* amorphous ternary oxide containing gallium and zinc in a mole ratio of 1 to 5, O atom (bonded to 1 Ga and 3 Zn; 2.45 Å from the defect) at an O vacancy (charge +2; the missing O was bonded to 1 Ga and 2 Zn; nearest metals Ga at 2.4 Å, Zn at 2.7 Å, Zn at 2.7 Å, Zn at 2.7 Å and Zn at 2.8 Å): HSE06 on r2SCAN geometries (remark: such values missed their lab check; a learned potential made the glass) quadrupole coupling C_Q of ¹⁷O -3.08 MHz
* Ga2O3 in the amorphous state, O atom (bonded to 3 Ga; 2.71 Å from the defect) at an O vacancy with one H 3.0 Å away (charge -1; as H on metal; the missing O was bonded to 3 Ga; the metals nearest to the vacant site are Ga at 1.0 Å, Ga at 1.8 Å, Ga at 2.5 Å, Ga at 3.0 Å and Ga at 3.2 Å): HSE06 on r2SCAN geometries (remark: such values missed their lab check; a learned potential made the glass; metals trap two of the electrons; includes a lasting rearrangement of the glass) quadrupole coupling C_Q of ¹⁷O 6.03 MHz
* amorphous ternary oxide containing indium and zinc in a mole ratio of 1 to 5, O atom (bonded to 1 In and 3 Zn; 2.94 Å from the defect) at an O vacancy holding one H (charge +1; as H on metal; the missing O was bonded to 4 Zn; nearest metals Zn at 1.9 Å, Zn at 2.0 Å, Zn at 2.1 Å, Zn at 3.1 Å and Zn at 3.1 Å): LAK on r2SCAN geometries (remark: such values missed their lab check; a learned potential made the glass) quadrupole coupling C_Q of ¹⁷O -1.40 MHz
* amorphous In-Ga oxide (In:Ga = 2:1), O atom (bonded to 2 In and 1 Ga at 1.84 to 2.57 Å), defect-free, quenched sample 8: r2SCAN (remark: such values missed their lab check; a learned potential made the glass) quadrupole coupling C_Q of ¹⁷O 4.44 MHz, field-gradient asymmetry η 0.87
* amorphous ternary oxide containing gallium and zinc in a mole ratio of 1 to 1, O atom (bonded to 2 Ga and 1 Zn; 3.05 Å from the defect) at an O vacancy (charge 0; the missing O was bonded to 1 Ga and 3 Zn; nearest metals Zn at 1.6 Å, Zn at 1.6 Å, Zn at 1.9 Å, Ga at 2.2 Å and Ga at 3.2 Å): r2SCAN (remark: such values missed their lab check; a learned potential made the glass) quadrupole coupling C_Q of ¹⁷O 5.02 MHz, field-gradient asymmetry η 0.72
* InGaZnO4 (amorphous, quench rate = 3 K/ps), O atom (bonded to 1 In and 2 Ga; to 1 In, 2 Ga and 1 Zn without the defect; 2.57 Å from the defect) at an O vacancy with one H 3.4 Å away (charge -1; as H on metal; the missing O was bonded to 2 Ga and 2 Zn; the metals nearest to the vacant site are Zn at 1.3 Å, Zn at 1.6 Å, Ga at 2.3 Å, In at 2.8 Å and Ga at 3.2 Å): r2SCAN (remark: such values missed their lab check; a learned potential made the glass; it may ionize in a larger cell; metals trap two of the electrons, and in HSE06 such forms are almost never as stable as charge +1; the sign means little, as η is near 1) quadrupole coupling C_Q of ¹⁷O -3.97 MHz, field-gradient asymmetry η 0.94
* amorphous ternary oxide containing indium and gallium in a mole ratio of 1 to 5, O atom (bonded to 1 In and 2 Ga at 1.88 to 2.06 Å), non-defective cell, melt-quench realization 7: r2SCAN (remark: such values missed their lab check; a learned potential made the glass) quadrupole coupling C_Q of ¹⁷O 6.38 MHz, field-gradient asymmetry η 0.10
* amorphous 1:2:1 indium-gallium-zinc oxide, O atom (neighbours Ga at 1.85 Å (which has 4 O), Ga at 1.87 Å (4 O), Zn at 1.94 Å (3 O); 2.62 Å from the defect) at an O vacancy (charge 0; the missing O was bonded to 2 In, 1 Ga and 1 Zn; nearest metals Zn at 1.7 Å, In at 2.1 Å, In at 2.1 Å, Ga at 2.5 Å and In at 3.3 Å): r2SCAN (remark: such values missed their lab check; a learned potential made the glass; the sign means little, as η is near 1) quadrupole coupling C_Q of ¹⁷O 4.48 MHz, field-gradient asymmetry η 0.98
* amorphous ternary oxide containing gallium and zinc in a mole ratio of 5 to 1, O atom (bonded to 2 Ga and 1 Zn at 1.87 to 1.92 Å), non-defective cell, melt-quench realization 4: HSE06 on r2SCAN geometries (remark: such values missed their lab check; a learned potential made the glass) quadrupole coupling C_Q of ¹⁷O 5.48 MHz
* amorphous 3:2:1 indium-gallium-zinc oxide, O atom (bonded to 3 In; 3.84 Å from the defect) at interstitial H (charge -1; as a hydroxyl; nearest metals Ga at 2.3 Å, In at 2.3 Å, In at 2.6 Å, In at 2.9 Å and Ga at 2.9 Å): r2SCAN (remark: such values missed their lab check; a learned potential made the glass; it may ionize in a larger cell; metals trap two of the electrons, and in HSE06 such forms are almost never as stable as charge +1) quadrupole coupling C_Q of ¹⁷O 1.93 MHz, field-gradient asymmetry η 0.54
* amorphous ternary oxide containing indium and gallium in a mole ratio of 1 to 2, O atom (bonded to 1 In and 2 Ga; to 1 In and 3 Ga without the defect; 3.20 Å from the defect) at an O vacancy (charge +2; the missing O was bonded to 2 In and 1 Ga; nearest metals In at 2.1 Å, Ga at 2.2 Å, In at 2.5 Å, In at 2.9 Å and In at 3.1 Å): r2SCAN (remark: such values missed their lab check; a learned potential made the glass; includes a lasting rearrangement of the glass; the sign means little, as η is near 1) quadrupole coupling C_Q of ¹⁷O 3.85 MHz, field-gradient asymmetry η 0.96
* amorphous ternary oxide containing gallium and zinc in a mole ratio of 2 to 1, O atom (bonded to 2 Ga and 1 Zn; 3.75 Å from the defect) at interstitial H (charge -1; as a hydroxyl; nearest metals Ga at 2.5 Å, Zn at 2.5 Å, Zn at 2.5 Å, Zn at 2.6 Å and Ga at 2.7 Å): r2SCAN (remark: such values missed their lab check; a learned potential made the glass; metals trap two of the electrons; includes a lasting rearrangement of the glass) quadrupole coupling C_Q of ¹⁷O 4.31 MHz, field-gradient asymmetry η 0.38